Computed values

Task: estimate the PBE result for a zirconium dopant on an yttrium site (site 3 of 3) in Y<sub>3</sub>Sc<sub>4</sub>N<sub>7</sub> (R3m, no. 160) (site fraction 1/9) (remark: doubtful: it includes the strain energy of another functional's geometry).
Answer: ΔE<sub>sub</sub> -0.9 eV

Task: estimate the optB86b-vdW result for an antimony dopant on a sulfur site (site 1 of 2) in ordered InSe<sub>0.5</sub>S<sub>0.5</sub> (R3m, no. 160) (site fraction 1/8) (remark: doubtful: it includes the strain energy of another functional's geometry).
Answer: ΔE<sub>sub</sub> 2.1 eV

Q: What does r2SCAN give for an aluminum dopant on a zinc site (site 3 of 3) in ordered Mg<sub>0.4</sub>Zn<sub>0.6</sub>O (Cm, no. 8) (site fraction 1/9)?
A: The ΔE<sub>sub</sub> is -2.5 eV.

Task: estimate the r²SCAN+rVV10 result for a gallium dopant on a silicon site (site 3 of 5) in ordered Ge<sub>0.375</sub>Si<sub>0.625</sub> (P3m1, no. 156) (site fraction 1/20) (remark: doubtful: it includes the strain energy of another functional's geometry).
Answer: ΔE<sub>sub</sub> 0.3 eV

Task: estimate the RPBE result for Cl substituting for S in pyrite-type PdS2 (Pa-3) (1 in 16) (remark: doubtful: it includes the strain energy of another functional's geometry).
Answer: ΔE<sub>sub</sub> 0.5 eV

Q: What does PBEsol give for a tin dopant on an indium site in chalcopyrite CuInSe<sub>2</sub> (I-42d, no. 122) (site fraction 1/8)?
A: The ΔE<sub>sub</sub> is 0.9 eV.

Task: estimate the PBEsol result for a rhenium dopant on a molybdenum site in 2H-MoS<sub>2</sub> (site fraction 1/8) (remark: doubtful: it includes the strain energy of another functional's geometry).
Answer: ΔE<sub>sub</sub> 1.9 eV

Task: estimate the SevenNet-0 (machine-learned potential) result for a fluorine dopant on a nitrogen site in B1 HfN (site fraction 1/16).
Answer: ΔE<sub>sub</sub> 0.9 eV